crystal; symmetry; case; theory; elastic strain energy [meV atom⁻¹]; mean in-plane stress σ_∥ (positive = tensile) [GPa]
4H-ZnS; P63mc; +0.5% biaxial strain in the (11-20) plane; Stillinger-Weber (force field); 0.299; 0.477